First-principles data

With r²SCAN, we obtain for HgNb4C2As (#187) a DOS within ~0.2 eV of EF of 0.312 states/eV per atom.
Calculations on Cd3HgS4 (Amm2) with HSE yield a calculated band gap of 1.76 eV.
With rev-vdW-DF2, we obtain for SnBa2I6 (#166) (remark: doubtful) a hole conductivity effective mass (directional harmonic mean) of 1.480 m_e.
With PET-OMAD-S (machine-learned potential), we obtain for Al4Ga2LuP7 (#44) an average volume per atom of 21.4 Å³/atom.